{"compound": "Sc4BiSe3", "space_group": "Pmmm", "method": "vdW-DF3-opt1", "near-Fermi-level density of states (DOS, window half-width ≈ 0.2 eV) [states/eV per atom]": 0.597}
{"compound": "VRuCoPd intermetallic", "space_group": "No. 47", "method": "PBEsol+SOC", "near-Fermi-level density of states (DOS, window half-width ≈ 0.2 eV) [states/eV per atom]": 0.883}
{"compound": "La2Au3Al4Ge (lanthanum gold aluminum germanide)", "space_group": "No. 115", "system": "-3% axial strain in the [100] direction", "method": "r²SCAN-L", "near-Fermi-level density of states (DOS, window half-width ≈ 0.2 eV) [states/eV per atom]": 0.384}
{"compound": "Cr4Cu2CN", "space_group": "Pmm2", "system": "+0.75% uniaxial strain along [001]", "method": "PBEsol", "remark": "doubtful", "near-Fermi-level density of states (DOS, window half-width ≈ 0.2 eV) [states/eV per atom]": 0.738, "spin polarization ratio near the Fermi energy [%]": -1.86, "maximum local spin moment [Bohr magnetons]": 0.733, "strain energy per atom [meV atom⁻¹]": 0.698, "tension-positive uniaxial stress [GPa]": 2.792}
{"compound": "FePd3B4 (iron palladium boride)", "space_group": "No. 25", "method": "r2SCAN", "near-Fermi-level density of states (DOS, window half-width ≈ 0.2 eV) [states/eV per atom]": 0.289, "spin polarization ratio near the Fermi energy [%]": -7.67, "maximum local spin moment [Bohr magnetons]": 1.938}
{"compound": "AgCu2I4 (silver copper iodide)", "space_group": "No. 111", "system": "P = 1 GPa", "method": "r2SCAN", "near-Fermi-level density of states (DOS, window half-width ≈ 0.2 eV) [states/eV per atom]": 0.733}
{"compound": "Sr2CoPd3Ga4 intermetallic", "space_group": "No. 115", "method": "r2SCAN", "remark": "doubtful: it relaxed to a cell whose proportions differ from the given one's by over 8%", "near-Fermi-level density of states (DOS, window half-width ≈ 0.2 eV) [states/eV per atom]": 0.470, "spin polarization ratio near the Fermi energy [%]": 5.71, "maximum local spin moment [Bohr magnetons]": 1.611}
{"compound": "TaRh2 intermetallic", "space_group": "No. 65", "method": "BEEF-vdW", "near-Fermi-level density of states (DOS, window half-width ≈ 0.2 eV) [states/eV per atom]": 0.509}
{"compound": "SrMg2Ag2", "space_group": "I4/mmm", "method": "HSE06", "near-Fermi-level density of states (DOS, window half-width ≈ 0.2 eV) [states/eV per atom]": 0.505}
{"compound": "ordered Sr0.25Ca0.75Cu", "space_group": "No. 156", "method": "r2SCAN", "near-Fermi-level density of states (DOS, window half-width ≈ 0.2 eV) [states/eV per atom]": 0.519, "Hill-averaged shear modulus G_H [GPa]": 13.32, "Hill Young's modulus E_H [GPa]": 34.79, "C11 [GPa]": 66.39, "C12 [GPa]": 31.16, "C13 [GPa]": 13.77}
{"compound": "Fe2PtNiN (iron platinum nickel nitride)", "space_group": "No. 123", "system": "P = 10 GPa", "method": "LDA", "near-Fermi-level density of states (DOS, window half-width ≈ 0.2 eV) [states/eV per atom]": 0.938, "spin polarization ratio near the Fermi energy [%]": -56.12, "maximum local spin moment [Bohr magnetons]": 2.404}
{"compound": "CuZnF5 (copper zinc fluoride)", "space_group": "No. 12", "method": "r2SCAN", "near-Fermi-level density of states (DOS, window half-width ≈ 0.2 eV) [states/eV per atom]": 0.149, "spin polarization ratio near the Fermi energy [%]": 37.82, "maximum local spin moment [Bohr magnetons]": 0.923}
{"compound": "HfTe2 (hafnium telluride)", "space_group": "No. 194", "method": "r²SCAN+D3(BJ)", "near-Fermi-level density of states (DOS, window half-width ≈ 0.2 eV) [states/eV per atom]": 0.170}
{"compound": "Y2MnPt3Si4 (yttrium manganese platinum silicide)", "space_group": "No. 115", "method": "r2SCAN", "near-Fermi-level density of states (DOS, window half-width ≈ 0.2 eV) [states/eV per atom]": 0.427, "Hill-averaged shear modulus G_H [GPa]": 69.81, "Hill Young's modulus E_H [GPa]": 183.8, "C11 [GPa]": 263.0, "C12 [GPa]": 101.6, "C13 [GPa]": 131.8}
{"compound": "YCo2NiGa4", "space_group": "R-3m", "system": "-1% uniaxial strain along [0001]", "method": "r²SCAN+rVV10", "near-Fermi-level density of states (DOS, window half-width ≈ 0.2 eV) [states/eV per atom]": 0.520, "strain energy per atom [meV atom⁻¹]": 0.709, "tension-positive uniaxial stress [GPa]": -1.560}
{"compound": "InAlS3", "space_group": "Pm-3m", "method": "PBEsol", "remark": "doubtful", "near-Fermi-level density of states (DOS, window half-width ≈ 0.2 eV) [states/eV per atom]": 0.936}
{"compound": "Ti5C3P2", "space_group": "No. 166", "method": "PBEsol", "near-Fermi-level density of states (DOS, window half-width ≈ 0.2 eV) [states/eV per atom]": 0.535}
{"compound": "ordered Rb2Al2.5In0.5", "space_group": "No. 44", "system": "+2% (001) biaxial strain", "method": "PBEsol", "near-Fermi-level density of states (DOS, window half-width ≈ 0.2 eV) [states/eV per atom]": 0.097, "strain energy per atom [meV atom⁻¹]": 4.173, "mean in-plane normal stress in the tension-positive convention [GPa]": 1.003}
{"compound": "In2Zn5 intermetallic", "space_group": "No. 166", "system": "with the lattice vectors of In2Si5", "method": "PBEsol", "remark": "doubtful", "near-Fermi-level density of states (DOS, window half-width ≈ 0.2 eV) [states/eV per atom]": 0.328}
{"compound": "Sc5Ag4In intermetallic", "space_group": "No. 123", "system": "+2.25% biaxial strain in (001), no Poisson relaxation", "method": "PBEsol", "near-Fermi-level density of states (DOS, window half-width ≈ 0.2 eV) [states/eV per atom]": 0.887, "strain energy per atom [meV atom⁻¹]": 11.10, "mean in-plane normal stress in the tension-positive convention [GPa]": 3.909}
{"compound": "CsZrI3 (cesium zirconium iodide)", "space_group": "No. 194", "system": "with the lattice vectors of CsTiI3", "method": "HSE06", "near-Fermi-level density of states (DOS, window half-width ≈ 0.2 eV) [states/eV per atom]": 0.360}
{"compound": "Mg3Pt3Zn2 intermetallic", "space_group": "No. 71", "system": "+1% (001) biaxial strain", "method": "PBEsol", "near-Fermi-level density of states (DOS, window half-width ≈ 0.2 eV) [states/eV per atom]": 0.260, "strain energy per atom [meV atom⁻¹]": 1.356, "mean in-plane normal stress in the tension-positive convention [GPa]": 1.431}
{"compound": "BaAu2P2 (barium gold phosphide)", "space_group": "No. 139", "method": "LDA", "near-Fermi-level density of states (DOS, window half-width ≈ 0.2 eV) [states/eV per atom]": 0.216}
{"compound": "ScRhGe", "space_group": "P-62m", "system": "+0.8% uniaxial strain along [11-20]", "method": "HSE06", "near-Fermi-level density of states (DOS, window half-width ≈ 0.2 eV) [states/eV per atom]": 0.252, "strain energy per atom [meV atom⁻¹]": 0.692, "tension-positive uniaxial stress [GPa]": 1.701}